First-principles data

r2SCAN+rVV10 run on Ir1 Sb1 Th1 (F4̄3m, No. 216) finished: convex hull distance ΔE_hull = 0.0 meV/atom, cohesive energy (E_coh) = 6.60 eV atom⁻¹, density = 11.99 g/cm³, heat of formation with spin-orbit effects included = -1.021 eV atom⁻¹
r2SCAN+rVV10 run on Sc2BrCl3 (C2/m) finished: electron m* (∥ b) = 0.87 m₀
r2SCAN+rVV10 run on C₈H₂₂I₆N₂ (P1̄, No. 2) finished: mean atoms-in-molecules (AIM) charge on C = 0.08 e, mean atoms-in-molecules (AIM) charge on H = 0.14 e, mean atoms-in-molecules (AIM) charge on N = -1.11 e, mean atoms-in-molecules (AIM) charge on I = -0.24 e
r2SCAN+rVV10 run on Ba3 O1 P3 Ta1 (Pnma, No. 62) finished: convex hull distance ΔE_hull = 0.0 meV/atom, cohesive energy (E_coh) = 5.27 eV atom⁻¹, density = 4.85 g/cm³, heat of formation with spin-orbit effects included = -1.705 eV atom⁻¹
r2SCAN shifted to the HSE06 gap run on Nb1 O8 Se2 Y1 (Cmce, No. 64) finished: refractive index n along [100] at λ = 589 nm = 2.19, refractive index nb at 589 nm = 2.03, refractive index nc at 589 nm = 1.95
r2SCAN+rVV10 run on VHBrCl6 (P1) finished: main component Vzz of the EFG tensor at V = 12.1 ×10²¹ V/m², V-site field-gradient asymmetry parameter = 0.09, magnitude of e²qQ/h at the V site = 15.2 MHz, max. NQR freq. (V) = 3.26 MHz, main component Vzz of the EFG tensor at H = 2.32 ×10²¹ V/m², H-site field-gradient asymmetry parameter = 0.02
r²SCAN run on Eu1 Mg1 Si1 (Pnma, No. 62) finished: magnitude of e²qQ/h at the Mg site = 2.93 MHz, max. NQR freq. (Mg) = 0.858 MHz, main component Vzz of the EFG tensor at Si = 2.44 ×10²¹ V/m², Si-site field-gradient asymmetry parameter = 0.45
r²SCAN run on As4 Fe1 La2 Ni3 (P4̄m2, No. 115) (remark: metallic, and in good metals electrons carry most of the heat) finished: ratio of bulk to shear moduli (K/G) = 1.99, P-wave velocity VP = 4.96 km s⁻¹, transverse wave speed cT = 2.72 km s⁻¹, average sound velocity = 3.03 km s⁻¹, Debye temperature = 349 K, glass limit of κ_lat = 0.87 W/(m K)
r²SCAN run on As1 Fe2 S3 (Pm, No. 6) finished: C11 = 284 GPa, C12 = 102 GPa, C13 = 48.9 GPa, C22 = 239 GPa, C23 = 39.3 GPa, C33 = 371 GPa
r²SCAN run on YFePt6 (P4/mmm) finished: ρλ figure of merit along the worst transport axis = 16.5 ×10⁻¹⁶ Ω m², transport spin polarization = 5 %
r2SCAN+rVV10 run on Na4 Np3 Se8 Y1 (R3̄m, No. 166) finished: NV (300 K) = 7.6e+19 per cm³, energy separation to the next valence band of the same spin = 0.00 eV, energy offset to the valence-band maximum of the other spin channel = 1.69 eV
r2SCAN+rVV10 run on C₄H₅CdN₂O₄P (P2₁/c, No. 14) finished: electron occupation of the 2p subshell per oxygen atom = 5.1, DOS-weighted average of E − E_VBM over occupied O 2p states = -3.01 eV, electron occupation of the 2p subshell per nitrogen atom = 3.6, DOS-weighted average of E − E_VBM over occupied N 2p states = -4.25 eV, electron occupation of the 1s subshell per hydrogen atom = 0.6, DOS-weighted average of E − E_VBM over occupied H 1s states = -6.28 eV
r2SCAN+U+rVV10 run on CuSeO₄·5H₂O (P1̄, No. 2) finished: main component Vzz of the EFG tensor at Se = 1.80 ×10²¹ V/m², Se-site field-gradient asymmetry parameter = 0.61
r2SCAN+U shifted to the HSE06 gap run on Al1 La2 Ni1 O6 (C2/m, No. 12) finished: principal refractive index at 589 nm (axis inclined 57° to c) = 2.38, refractive index nb at 589 nm = 2.57, n (λ = 589 nm, E at 23° to a) = 2.72
r2SCAN+rVV10 run on C₂₄H₃₁BN₉Tl (R3m, No. 160) finished: band gap pressure coefficient = -125 meV/GPa, theoretical band-gap deformation potential dE_g/d ln V = 1.52 eV, theoretical rate of change of the minimum vertical gap with the natural logarithm of volume = 1.52 eV, K = 12.2 GPa
r²SCAN run on In5 Mg2 Zr1 (I4/mmm, No. 139) finished: magnitude of e²qQ/h at the Zr site = 7.76 MHz, max. NQR freq. (Zr) = 2.33 MHz
r2SCAN+U+rVV10 run on Ga2TiI8 (C2/m) finished: average spin moment ms per Ti site including the moments it induces = 2 Bohr magnetons
r2SCAN+rVV10 run on La2 P1 Sn1 (Cmcm, No. 63) finished: mean atoms-in-molecules (AIM) charge on La = 1.50 e, mean atoms-in-molecules (AIM) charge on Sn = -1.18 e, mean atoms-in-molecules (AIM) charge on P = -1.82 e
r²SCAN run on Pd5Au7 (C2/m) finished: mean atoms-in-molecules (AIM) charge on Pd = 0.06 e, mean atoms-in-molecules (AIM) charge on Au = -0.04 e
r²SCAN run on K4 Si23 (Pm3̄n, No. 223) finished: mean atoms-in-molecules (AIM) charge on K = 0.76 e, mean atoms-in-molecules (AIM) charge on Si = -0.13 e
r²SCAN run on TiCoPtAl (F-43m) finished: bulk modulus = 189 GPa
r²SCAN run on ScHf6N (C2/c) finished: magnitude of e²qQ/h at the N site = 0.222 MHz, max. NQR freq. (N) = 0.178 MHz
r2SCAN+rVV10 run on Bi2 Cl7 Tl1 (P1̄, No. 2) finished: bulk modulus = 20 GPa
r2SCAN+rVV10 run on Br6 Ca1 Cs1 Er1 (P312, No. 149) finished: atomic volume = 40.2 Å^3/atom
r²SCAN run on B2 Ni3 Y1 (P6/mmm, No. 191) finished: ε2^inter(0.5 eV) = 61, ε2^inter(0.75 eV) = 29, ε2^inter(1 eV) = 18, ε2^inter(1.25 eV) = 23, ε2^inter(1.5 eV) = 18, ε2^inter(2 eV) = 12
r²SCAN run on Y3Rh2Ge7 (Cmmm) finished: main component Vzz of the EFG tensor at Rh = -2.11 ×10²¹ V/m², Rh-site field-gradient asymmetry parameter = 0.01
r²SCAN run on LaSc3Al8 (P3m1) (remark: metallic, and in good metals electrons carry most of the heat) finished: electronic thermal conductivity κe at 300 K estimated using the Wiedemann-Franz law = 23 W/(m K), ratio of bulk to shear moduli (K/G) = 1.37, P-wave velocity VP = 6.87 km s⁻¹, transverse wave speed cT = 4.18 km s⁻¹, average sound velocity = 4.62 km s⁻¹, Debye temperature = 514 K, glass limit of κ_lat = 1.2 W/(m K)
r2SCAN+rVV10 run on Ag1 Br3 Cl1 Tl2 (Amm2, No. 38) finished: mean atoms-in-molecules (AIM) charge on Tl = 0.71 e, mean atoms-in-molecules (AIM) charge on Ag = 0.64 e, mean atoms-in-molecules (AIM) charge on Br = -0.49 e, mean atoms-in-molecules (AIM) charge on Cl = -0.60 e
r²SCAN run on Ag1 Ba1 In2 Zn1 (Imm2, No. 44) finished: reflectance dip wavelength = 690 nm, R_min at the reflectivity dip = 56 %
r²SCAN run on F8 K3 Tl3 Zn1 (R3̄m, No. 166) finished: in-plane (ab) hole effective mass = 13 m₀, c-axis hole mass mh,c = 12 m₀
r2SCAN+rVV10 run on Ba2 Cu2 Pu1 Se5 (C2/m, No. 12) finished: magnitude of e²qQ/h at the Cu site = 9.22 MHz, max. NQR freq. (Cu) = 5.04 MHz
r2SCAN+rVV10 run on Br4 I3 Na8 (C2/m, No. 12) finished: NN Na–Br separation = 2.98 Å, NN Na–I separation = 3.06 Å